Calculated properties

GaAl2P2As (I4mm, tetragonal), ε_biax = +1% in the (110) plane by DFT-r2SCAN => strain along the (110) plane normal -0.635 %